| formula | symmetry | theory | absorption threshold for vertical transitions at α = 1 μm⁻¹ [eV] | calculated optical absorption onset relative to E_g [eV] | absorption threshold for vertical transitions at α = 10 μm⁻¹ [eV] | α at 589 nm (direct transitions only) [per μm] | ideal PCE at 0.5 μm absorber thickness (direct transitions only) [%] |
|---|---|---|---|---|---|---|---|
| Mo2AcNaO8 | I-4 | r²SCAN shifted to the HSE06 gap | 5.26 | 0.09 | 5.52 | 0.00 | 0.0 |
| C7H8O9PbS | P-1 | r²SCAN+rVV10 shifted to the HSE06 gap | 4.34 | 0.07 | 4.42 | 0.00 | 0.0 |
| GaFeF5 | C2/m | r²SCAN+U shifted to the HSE06 gap | 6.41 | 2.63 | 7.77 | 0.00 | 0.0 |
| C11H12O3 | P2_1 | r²SCAN+rVV10 shifted to the HSE06 gap | 5.28 | 0.04 | 6.24 | 0.00 | 0.0 |